C on O's site next to interstitial K in α-quartz SiO2 (space group P3221) (charge -1, atom: K with 8 O at 2.49 to 3.01 Å and 1 Si at 3.00 Å, part of the defect) was studied in r2SCAN, where its QTAIM atomic charge of K in the ground state equals 0.86 e.
Within r²SCAN with HSE06 band edges, an interstitial Cl atom (Cl_i) in ordered Sc0.125Al0.875N (space group Cm) (atomically ordered alloy) (remark: a lower state may be missing; not converged with the cell's size; the host's gap may be too narrow; the guest may have taken a host atom's site) is found to have a (+2/+1) CTL above the VBM of 1.08 eV and a (+2/+1) CTL below the CBM of 4.26 eV.
Within ωB97X-D3(BJ), gaseous Co(vtms)(CO)2(NO)⁻ (doublet, anion of: dicarbonyl(nitrosyl)(vinyltrimethylsilane)cobalt) is found to have a zero-point energy of 4.846 eV.
Within r2SCAN, BAs (space group F-43m) (under (111)[1-10] shear, all other stress components relaxed) is found to have a shear stress (true) at 1.4% applied shear strain of 1.72 GPa, a shear stress (true) at 3.5% applied shear strain of 4.27 GPa, a shear stress (true) at 7% applied shear strain of 8.41 GPa, a shear stress (true) at 10.5% applied shear strain of 12.3 GPa, a shear stress (true) at 14% applied shear strain of 15.6 GPa and a shear stress (true) at 17.5% applied shear strain of 18.1 GPa.
Mo at the Ti position (Mo_Ti) in tetragonal TiSrO3 (space group I4/mcm) (spin-polarized, total moment 1 μB at charge state +1 and 2 μB at charge state 0) was studied in r2SCAN (remark: depends on the cell's size; may include a distortion of the host itself; this method missed its lab check), where its (+1/0) CTL above the VBM equals 2.11 eV and its (+1/0) CTL below the CBM equals 0.19 eV.
Within TASK, an O vacancy with added Cl near the interface of HfO2/SiO2 on Si(001) (0.1 Å into the amorphous SiO2 from interface 1, the upper (001) face of Si against SiO2) (remark: one site in one model; one charge is only metastable; the passivant doesn't stay bonded at the defect; its depth differs with its charge; the same calculation in HSE06 missed its lab check) is found to have a +1/-1 trap level above the silicon valence band edge of -1.22 eV.
Within HSE06 on r²SCAN geometries, an O atom (bonded to 4 In; 3.44 Å from the defect) at interstitial H (charge +1; as a hydroxyl; nearest metals Zn at 2.5 Å, In at 2.6 Å, In at 2.7 Å, In at 2.9 Å and In at 3.1 Å) in amorphous indium-zinc oxide (5:1 In:Zn) (remark: such values missed their lab check; a learned potential made the glass) is found to have a C_Q(¹⁷O) of -2.45 MHz.
V_O defect in amorphous In-Ga oxide, In/Ga = 1/2 (site mean) was studied in r²SCAN + transition-state theory (remark: a learned potential made the glass; not checked against measurements; leaves out hops that are too fast for the theory, which lowers the mean), where its lg(k/s⁻¹) of lowest-barrier vacancy hopping at 100 °C in charge state +2 equals 3.0, its lg(k/s⁻¹) of lowest-barrier vacancy hopping at 250 °C in charge state +2 equals 5.7 and its lg(k/s⁻¹) of lowest-barrier vacancy hopping at 400 °C in charge state +2 equals 7.3.